DFT results

LaScGaN3 (space group Cc)
functional: r²SCAN
density: 5.37 g/cm³
energy above competing phases: 158 meV/atom
cohesive energy: 5.50 eV/atom

NiPb2 (space group P42/mnm)
functional: GGA-PBEsol
density: 11.01 g/cm³
energy above competing phases: 102 meV/atom
states at Fermi level: 0.52 per eV per atom

ordered MgSe0.5S0.5 (space group P4/mmm)
functional: r2SCAN+rVV10
density: 3.51 g/cm³
energy above competing phases: 22 meV/atom
cohesive energy: 3.92 eV/atom

zinc blende GaP (space group F-43m)
functional: r²SCAN
density: 4.13 g/cm³
energy above competing phases: -459 meV/atom
cohesive energy: 3.64 eV/atom
lab value: density = 4.13 g/cm³ (theoretical density), cohesive energy = 711 kJ/mol